Simulation summary

crystal	space group	case	functional	remark	result
MgAgSb	I-4c2	-	AM05	-	calculated electronic gap between occupied and empty levels 0.000 eV
cubic boron monoarsenide	F-43m, cubic	Pt incorporated on the B sublattice, 1 in 27	r2SCAN+rVV10	doubtful	total magnetization of the cell 0.184 μ_B; maximum local spin moment 0.033 μ_B
Sc₂Zn	Pnma, orthorhombic	-	PET-OMAD-S (machine-learned potential)	without LO-TO splitting	maximum zone-center phonon frequency (no LO-TO splitting) 255 1/cm
In8P5Sb3	Pm	neutral Sb-on-In antisite (site 6 of 8), 32-atom cell	HSE06	-	calculated widest band gap in the vicinity of the Fermi level 0.287 eV; calculated electronic gap between occupied and empty levels 0.287 eV
Hf₅Co₄Pd	P4/mmm, tetragonal	-	LDA	-	total magnetic moment per atom 0.13 μ_B/atom
Mo₄InGeC₂	P-6m2, hexagonal	-	PBEsol	without LO-TO splitting	maximum zone-center phonon frequency (no LO-TO splitting) 619 1/cm
YIrZn	Cmcm, orthorhombic	neutral antisite Y on the Zn sublattice, 36-atom cell	r2SCAN	-	mean density of states in a window of roughly ±0.4 eV centred on E_F 0.454 states/eV per atom
Cd2Mg5ZnTe8	Amm2	-	PBEsol	-	calculated band gap 1.57 eV
La₂Cu₃MnGe₄	P-4m2, tetragonal	-	r2SCAN	-	a 4.263 Å; lattice parameter c 10.22 Å
Hf4AlC2Se	P-6m2	(11-20) surface, 5.0 Å film	PBEsol	-	WF 3.74 eV
BaAg₂SnSe₃Te	P1, triclinic	Hg incorporated on the Ag sublattice (site 1 of 2), 1 in 8	LDA	doubtful: it includes the strain energy of another functional's geometry	substitution energy E_sub 0.12 eV
NbWCo₄	F-43m, cubic	-	PBEsol	-	total magnetic moment per atom 0.15 μ_B/atom